Relaxed structures from a DFT study of interstitial Be at the As core of the 90° Shockley partial in BAs (F-43m)

They can include metastable forms and reference structures, such as a clean host or a free molecule. Learned potentials proposed many of the starting structures, and made any amorphous part.

The host after the guest has left (288 As and 288 B atoms), relaxed in r2SCAN:
576
Lattice="16.5858 -16.6472 0.0114 18.557 16.6472 -0.0169 0 0 13.5337" pbc="T T T"
As 17.356 -14.208 0.037
B 19.26 -13.498 0.032
As 13.295 -11.437 0.029
As 19.158 -11.427 0.021
B 15.245 -10.738 0.024
B 21.072 -10.71 0.012
As 9.275 -8.672 0.006
As 15.204 -8.654 0.017
As 21.033 -8.661 0.007
B 17.16 -7.968 0.015
As 17.172 -5.892 0.014
B 7.258 -5.176 0.008
B 13.258 -5.177 0.01
B 19.131 -5.21 0.01
As 30.622 -3.178 0.018
As 7.191 -3.079 0.006
As 13.336 -3.085 0.011
As 19.204 -3.137 0.015
B 21.165 -2.463 0.008
B 3.222 -2.435 0.033
B 15.347 -2.417 0.014
As 21.321 -0.386 0.022
As 32.341 -0.379 0.042
As 15.567 -0.339 0.028
B 17.552 0.347 0.019
B 23.276 0.253 0.027
As 17.789 2.421 0.012
As 6.495 2.488 0.01
As 12.066 2.554 0.021
B 19.779 3.108 0.012
B 31.978 3.127 0.021
B 13.999 3.181 0.008
As 14.077 5.234 0.001
As 19.89 5.185 0.007
B 16.02 5.906 0.004
B 21.876 5.86 0.007
B 27.85 5.855 0.017
As 21.908 7.949 0.004
As 16.052 7.969 0.002
B 23.879 8.638 0.002
B 12.187 8.654 -0.01
B 17.996 8.657 0.003
As 17.978 10.729 0.005
As 23.861 10.741 0.001
B 14.092 11.405 -0.001
B 19.918 11.425 0.006
As 19.844 13.502 0.014
B 15.94 14.18 0.014
As 3.009 -0.342 0.084
B 30.391 0.325 0.053
B 1.024 0.351 0.064
B 6.745 0.391 0.083
As 30.087 2.373 0.098
B 11.603 0.568 0.294
B 9.95 0.563 0.992
B 26.077 0.189 1.169
As 9.326 2.543 1.529
As 27.732 -3.169 1.644
As 10.301 -3.006 1.594
B 7.367 5.966 1.643
As 14.459 -14.217 1.728
B 16.369 -13.502 1.726
As 16.246 -11.428 1.715
As 22.043 -11.397 1.694
B 12.246 -10.769 1.709
B 18.179 -10.733 1.711
As 12.244 -8.659 1.7
As 18.135 -8.662 1.706
As 23.931 -8.646 1.674
B 8.288 -7.971 1.702
B 14.214 -7.962 1.709
B 20.074 -7.97 1.701
B 25.875 -7.995 1.686
As 25.864 -5.961 1.687
As 14.228 -5.868 1.708
As 20.083 -5.907 1.701
As 8.287 -5.842 1.695
B 16.207 -5.194 1.709
B 22.028 -5.236 1.691
B 27.777 -5.24 1.666
B 10.275 -5.133 1.653
As 22.088 -3.175 1.697
As 4.247 -3.111 1.724
As 16.285 -3.113 1.714
B 24.035 -2.544 1.69
B 29.635 -2.483 1.695
B 6.202 -2.37 1.733
B 12.378 -2.357 1.686
B 18.27 -2.431 1.711
As 24.214 -0.48 1.697
As 18.454 -0.355 1.726
As 29.441 -0.414 1.724
B 20.438 0.329 1.723
B 33.262 0.342 1.727
B 14.686 0.363 1.731
As 26.761 2.195 1.683
As 14.898 2.443 1.701
As 20.731 2.397 1.702
As 3.652 2.452 1.718
B 16.858 3.125 1.704
B 22.776 3.05 1.697
B 5.527 3.194 1.693
B 11.179 3.302 1.682
As 22.859 5.143 1.692
As 28.844 5.129 1.687
As 16.965 5.199 1.696
As 11.204 5.312 1.684
B 24.867 5.793 1.685
B 13.141 5.94 1.687
B 18.928 5.886 1.697
As 24.882 7.928 1.686
As 13.154 7.984 1.682
As 18.966 7.963 1.695
B 15.087 8.665 1.69
B 20.927 8.653 1.695
As 15.065 10.726 1.691
As 20.912 10.738 1.698
B 16.994 11.417 1.695
B 22.867 11.447 1.696
As 16.92 13.485 1.7
B 18.836 14.194 1.703
As 18.635 16.287 1.718
As 12.725 -0.28 1.769
B 3.974 0.371 1.786
As 6.037 -0.27 1.876
B 27.517 0.223 1.938
As 9.847 -0.234 3.027
B 9.395 -2.305 3.295
As 30.1 2.351 3.328
B 8.354 3.274 3.252
As 8.332 5.3 3.313
As 17.35 -14.207 3.423
B 19.257 -13.494 3.418
As 13.293 -11.442 3.395
As 19.157 -11.426 3.404
B 15.244 -10.741 3.403
B 21.076 -10.721 3.394
As 9.273 -8.678 3.394
As 15.205 -8.657 3.398
As 21.038 -8.663 3.39
B 11.246 -7.96 3.385
B 17.161 -7.969 3.397
B 22.97 -7.977 3.373
As 17.176 -5.892 3.397
As 22.971 -5.934 3.382
As 11.254 -5.836 3.371
B 24.91 -5.291 3.38
B 13.247 -5.163 3.4
B 19.135 -5.206 3.394
B 7.307 -5.119 3.397
As 24.936 -3.259 3.386
As 30.609 -3.174 3.391
As 13.303 -3.063 3.41
As 19.216 -3.133 3.396
As 7.296 -2.978 3.395
B 26.844 -2.553 3.392
B 21.18 -2.454 3.393
B 3.202 -2.439 3.409
B 15.329 -2.41 3.41
As 21.384 -0.381 3.405
As 32.339 -0.383 3.415
As 2.974 -0.346 3.433
B 17.534 0.349 3.427
B 23.385 0.267 3.429
B 30.399 0.304 3.419
B 0.994 0.35 3.424
B 11.786 0.394 3.445
As 23.715 2.328 3.416
As 17.788 2.423 3.397
As 12.029 2.486 3.371
As 6.473 2.554 3.398
B 25.791 2.897 3.389
B 13.976 3.143 3.389
B 19.78 3.11 3.392
B 31.979 3.121 3.398
As 25.862 5.07 3.378
As 14.065 5.213 3.378
As 19.893 5.188 3.386
B 27.845 5.847 3.359
B 16.013 5.894 3.385
B 21.881 5.865 3.381
B 10.253 5.969 3.368
As 10.25 7.997 3.371
As 16.045 7.963 3.381
As 21.916 7.958 3.382
B 12.186 8.665 3.363
B 17.991 8.653 3.386
B 23.893 8.655 3.376
As 12.166 10.714 3.352
As 17.971 10.726 3.386
As 23.888 10.772 3.38
B 14.089 11.411 3.378
B 19.91 11.422 3.388
As 19.83 13.499 3.392
B 15.935 14.178 3.386
As 15.537 -0.332 3.45
As 26.682 -0.518 3.593
B 6.926 0.557 3.695
B 8.57 0.552 4.404
As 9.196 2.521 4.929
As 10.288 -3.006 5.042
B 28.951 3.091 5.009
As 28.882 5.171 5.05
B 7.373 5.953 5.028
As 14.43 -14.225 5.12
B 16.352 -13.509 5.115
As 16.239 -11.434 5.099
As 22.04 -11.39 5.093
B 12.285 -10.757 5.084
B 18.174 -10.737 5.096
As 12.251 -8.659 5.078
As 18.133 -8.665 5.09
As 23.934 -8.653 5.059
B 8.285 -7.971 5.085
B 14.218 -7.964 5.087
B 20.072 -7.973 5.083
B 25.872 -7.99 5.071
As 25.866 -5.959 5.073
As 14.233 -5.874 5.086
As 20.082 -5.91 5.084
As 8.287 -5.848 5.086
B 27.802 -5.301 5.069
B 16.212 -5.196 5.088
B 22.024 -5.238 5.077
B 10.269 -5.132 5.067
As 27.783 -3.27 5.056
As 22.081 -3.182 5.083
As 4.226 -3.129 5.09
As 16.297 -3.118 5.091
B 24.022 -2.562 5.084
B 29.649 -2.497 5.091
B 6.161 -2.374 5.087
B 12.331 -2.351 5.122
B 18.281 -2.429 5.089
As 24.266 -0.538 5.13
As 18.483 -0.354 5.097
As 29.479 -0.408 5.116
B 20.46 0.335 5.09
B 33.231 0.339 5.124
B 3.853 0.368 5.134
As 26.995 2.322 5.069
As 14.882 2.442 5.091
As 20.721 2.406 5.086
As 3.647 2.457 5.099
B 16.854 3.121 5.087
B 22.736 3.074 5.079
B 5.53 3.212 5.095
B 11.131 3.178 5.058
As 11.178 5.241 5.055
As 16.963 5.198 5.079
As 22.849 5.159 5.073
B 24.853 5.825 5.054
B 13.121 5.908 5.063
B 18.928 5.882 5.079
As 24.875 7.943 5.064
As 13.143 7.963 5.055
As 18.965 7.959 5.076
B 20.926 8.646 5.076
B 15.081 8.651 5.068
As 15.063 10.712 5.065
As 20.907 10.73 5.076
B 16.99 11.417 5.077
B 22.859 11.433 5.073
As 16.918 13.49 5.081
B 18.837 14.195 5.087
As 18.637 16.288 5.113
As 5.802 -0.289 5.178
As 12.492 -0.258 5.245
B 27.569 0.301 5.187
B 14.568 0.371 5.153
As 8.674 -0.266 6.409
As 26.606 -0.599 6.626
B 26.844 -2.61 6.739
B 9.138 -2.335 6.669
As 23.719 2.35 6.748
B 25.822 3.011 6.717
B 8.351 3.254 6.661
As 25.846 5.12 6.738
As 8.324 5.284 6.714
B 10.251 5.946 6.745
As 10.25 7.98 6.745
B 12.194 8.63 6.749
As 12.185 10.665 6.739
As 17.348 -14.21 6.808
B 19.256 -13.498 6.801
As 13.287 -11.449 6.785
As 19.157 -11.427 6.788
B 15.24 -10.745 6.79
B 21.072 -10.709 6.779
As 9.281 -8.69 6.775
As 15.201 -8.66 6.783
As 21.035 -8.658 6.775
B 11.254 -7.971 6.767
B 17.159 -7.969 6.782
B 22.968 -7.978 6.755
As 11.268 -5.859 6.752
As 17.174 -5.892 6.782
As 22.969 -5.937 6.763
B 24.908 -5.306 6.772
B 7.257 -5.176 6.776
B 13.258 -5.178 6.777
B 19.135 -5.205 6.778
As 24.93 -3.281 6.769
As 30.637 -3.204 6.767
As 7.191 -3.081 6.773
As 13.336 -3.088 6.779
As 19.214 -3.131 6.782
B 3.219 -2.437 6.798
B 15.347 -2.416 6.781
B 21.179 -2.447 6.775
As 21.365 -0.372 6.78
As 32.307 -0.383 6.834
As 3.003 -0.344 6.847
As 15.572 -0.34 6.797
B 17.56 0.348 6.787
B 23.338 0.286 6.778
B 30.306 0.301 6.833
B 1.014 0.351 6.828
B 6.745 0.39 6.849
As 17.79 2.422 6.781
As 29.997 2.368 6.768
As 6.496 2.486 6.776
As 12.065 2.554 6.787
B 19.78 3.108 6.78
B 31.941 3.117 6.782
B 13.998 3.182 6.772
As 14.077 5.235 6.763
As 19.89 5.185 6.773
B 27.843 5.827 6.753
B 16.019 5.908 6.768
B 21.877 5.86 6.77
As 21.908 7.949 6.769
As 16.05 7.971 6.764
B 23.878 8.639 6.763
B 17.994 8.658 6.767
As 17.975 10.729 6.768
As 23.861 10.74 6.765
B 14.099 11.385 6.757
B 19.916 11.425 6.771
As 19.84 13.501 6.778
B 15.94 14.177 6.777
B 11.602 0.569 7.061
B 9.95 0.563 7.758
As 9.327 2.541 8.295
As 23.932 -8.652 8.44
B 27.808 -5.338 8.438
B 10.277 -5.13 8.418
As 27.809 -3.319 8.409
As 10.302 -3.008 8.359
B 26.169 0.281 8.373
As 26.735 2.308 8.428
B 11.179 3.301 8.449
B 7.366 5.963 8.409
As 13.159 7.972 8.448
As 14.422 -14.221 8.493
B 16.347 -13.504 8.492
As 16.242 -11.43 8.481
As 22.044 -11.399 8.461
B 12.261 -10.792 8.477
B 18.177 -10.733 8.477
As 12.235 -8.677 8.467
As 18.137 -8.661 8.472
B 8.291 -7.974 8.469
B 14.209 -7.974 8.475
B 20.077 -7.964 8.467
B 25.874 -8.007 8.453
As 25.871 -5.977 8.453
As 14.225 -5.877 8.475
As 20.09 -5.9 8.468
As 8.29 -5.846 8.461
B 16.205 -5.197 8.474
B 22.038 -5.221 8.457
As 22.103 -3.154 8.463
As 4.245 -3.112 8.49
As 16.285 -3.115 8.479
B 29.706 -2.582 8.481
B 24.056 -2.495 8.453
B 6.2 -2.37 8.499
B 12.379 -2.355 8.452
B 18.27 -2.429 8.475
As 18.468 -0.354 8.492
As 24.211 -0.411 8.487
As 12.725 -0.281 8.534
B 20.465 0.334 8.487
B 33.254 0.341 8.498
B 3.973 0.371 8.549
B 14.686 0.366 8.496
As 14.896 2.445 8.467
As 20.737 2.404 8.472
As 3.651 2.45 8.483
B 28.871 2.972 8.466
B 16.856 3.127 8.47
B 22.78 3.065 8.468
B 5.527 3.193 8.459
As 28.833 5.108 8.461
As 16.963 5.201 8.462
As 22.86 5.156 8.463
As 11.206 5.308 8.451
B 24.862 5.826 8.452
B 13.143 5.934 8.454
B 18.928 5.887 8.463
As 24.878 7.944 8.454
As 18.965 7.964 8.461
B 15.09 8.659 8.456
B 20.926 8.653 8.461
As 15.071 10.716 8.456
As 20.91 10.737 8.463
B 16.995 11.416 8.462
B 22.865 11.445 8.462
As 16.922 13.484 8.467
B 18.835 14.194 8.469
As 18.633 16.287 8.483
As 29.495 -0.551 8.603
As 6.037 -0.271 8.64
As 27.239 -0.589 9.809
As 9.846 -0.235 9.794
B 8.355 3.272 10.017
B 22.977 -7.971 10.137
As 22.981 -5.922 10.144
As 11.255 -5.838 10.136
B 24.93 -5.27 10.139
As 24.958 -3.22 10.133
B 26.909 -2.591 10.086
B 9.397 -2.303 10.059
As 12.029 2.485 10.138
As 14.065 5.213 10.148
As 8.333 5.296 10.079
B 10.254 5.963 10.135
As 10.253 7.988 10.138
B 12.195 8.638 10.138
B 23.892 8.658 10.148
As 12.186 10.672 10.131
As 23.888 10.773 10.149
As 17.347 -14.208 10.183
B 19.256 -13.492 10.181
As 13.293 -11.447 10.172
As 19.158 -11.424 10.169
B 15.244 -10.744 10.171
B 21.078 -10.718 10.159
As 9.281 -8.687 10.162
As 15.204 -8.661 10.166
As 21.042 -8.659 10.155
B 11.25 -7.959 10.154
B 17.159 -7.971 10.163
As 17.174 -5.894 10.162
B 13.247 -5.163 10.166
B 19.133 -5.206 10.159
B 7.306 -5.116 10.161
As 30.645 -3.215 10.184
As 13.303 -3.065 10.175
As 19.21 -3.132 10.159
As 7.296 -2.978 10.161
B 21.173 -2.456 10.156
B 3.202 -2.44 10.176
B 15.328 -2.409 10.175
As 21.384 -0.38 10.189
As 32.373 -0.378 10.2
As 2.978 -0.346 10.197
As 15.537 -0.332 10.213
B 23.397 0.291 10.2
B 30.425 0.292 10.217
B 1.002 0.352 10.185
B 11.786 0.395 10.21
B 17.534 0.351 10.189
As 17.787 2.424 10.162
As 23.737 2.357 10.186
As 30.024 2.362 10.181
As 6.474 2.552 10.164
B 25.83 3.012 10.157
B 13.975 3.144 10.157
B 19.778 3.112 10.158
B 31.954 3.122 10.166
As 25.85 5.122 10.159
As 19.892 5.19 10.154
B 27.844 5.832 10.158
B 16.012 5.894 10.154
B 21.881 5.869 10.153
As 16.046 7.962 10.151
As 21.915 7.961 10.151
B 17.991 8.653 10.154
As 17.972 10.725 10.155
B 14.106 11.38 10.16
B 19.911 11.421 10.155
As 19.831 13.498 10.159
B 15.95 14.177 10.166
B 6.925 0.557 10.461
B 8.569 0.552 11.17
B 27.571 0.312 11.605
As 9.195 2.522 11.697
As 12.253 -8.656 11.848
As 23.935 -8.653 11.824
B 8.286 -7.967 11.85
B 20.069 -7.978 11.848
B 25.873 -7.99 11.833
As 25.869 -5.958 11.833
As 20.074 -5.92 11.848
As 8.286 -5.846 11.848
B 22.013 -5.256 11.839
B 27.807 -5.307 11.824
B 10.269 -5.131 11.832
As 27.794 -3.277 11.798
As 22.05 -3.212 11.84
As 10.289 -3.005 11.808
B 23.977 -2.608 11.837
As 27.012 2.337 11.791
As 20.718 2.406 11.849
B 11.131 3.177 11.825
As 11.178 5.24 11.824
As 16.962 5.198 11.847
As 22.849 5.161 11.848
B 24.854 5.826 11.848
B 13.122 5.906 11.838
B 18.928 5.883 11.847
B 7.373 5.953 11.793
As 24.876 7.945 11.843
As 13.145 7.961 11.836
As 18.965 7.96 11.845
B 15.083 8.646 11.845
B 20.926 8.648 11.845
As 15.069 10.706 11.85
As 20.907 10.731 11.844
B 16.994 11.415 11.849
B 22.86 11.434 11.842
As 14.437 -14.224 11.875
B 16.356 -13.506 11.876
As 16.242 -11.432 11.866
As 22.04 -11.39 11.858
B 12.289 -10.753 11.863
B 18.176 -10.737 11.861
As 18.131 -8.667 11.856
B 14.219 -7.962 11.856
As 14.233 -5.873 11.852
B 16.211 -5.196 11.854
As 4.227 -3.129 11.858
As 16.294 -3.118 11.856
B 29.659 -2.498 11.861
B 6.162 -2.374 11.852
B 12.331 -2.351 11.888
B 18.277 -2.43 11.854
As 24.145 -0.593 11.919
As 18.472 -0.355 11.861
As 29.51 -0.398 11.902
As 5.803 -0.289 11.945
B 20.444 0.335 11.86
B 33.274 0.343 11.891
B 3.854 0.368 11.9
B 14.567 0.371 11.918
As 14.882 2.442 11.858
As 3.647 2.458 11.862
B 16.853 3.121 11.853
B 22.737 3.077 11.85
B 28.968 3.098 11.911
B 5.53 3.212 11.86
As 28.886 5.178 11.863
As 16.926 13.487 11.857
B 18.844 14.195 11.858
As 18.662 16.29 11.879
As 12.492 -0.258 12.01
As 26.388 -0.601 12.928
As 8.674 -0.264 13.176
B 26.775 -2.575 13.409
B 9.14 -2.336 13.436
B 8.35 3.256 13.428
B 11.252 -7.968 13.537
B 22.965 -7.984 13.521
As 11.267 -5.852 13.518
As 22.961 -5.946 13.528
B 24.901 -5.322 13.53
As 24.895 -3.305 13.521
As 23.709 2.322 13.508
B 25.829 2.898 13.481
As 25.868 5.077 13.519
As 8.324 5.287 13.481
B 10.251 5.951 13.512
As 10.249 7.988 13.513
As 12.172 10.702 13.519
